Simulation summary

compound; space group; method; remark; formation energy [eV per atom]
YbFeIn₅; P4/mmm, tetragonal; LAK; not the ground state; -0.19
InGeP; R3m, rhombohedral; HSE06; doubtful: it includes the strain energy of another functional's geometry; 0.08
ordered Sn₀.₅Ge₀.₅S; P4/mmm, tetragonal; LDA; -; -0.37
Ru₂TiNiAl₄; P4mm, tetragonal; PBEsol; -; -0.59